First-principles data

formula	symmetry	case	theory	remark	result
PbSnSSe	R3m	-	HSEsol	doubtful: the step to a band edge, which was taken from another method's bands, may not hold here	calculated Eg 0.00 eV
Pb6S5Se	C2/m	-	PBE	doubtful	conduction-band effective mass 0.13 m_e
NbPdSi	Pnma	-	LDA	-	DOS near EF (about ±0.4 eV) 0.588 states/eV per atom
Fe2Pt3PdNi2	Cmmm	Au substituting for Pt (next to 4 Fe, 4 Ni and 4 Pt), 16.7% Au	AM05	-	DOS near EF (about ±0.4 eV) 1.021 states/eV per atom; spin polarisation near the Fermi level -55.00 %; total magnetization of the cell 18.44 μB; highest spin moment of any atom 3.172 μB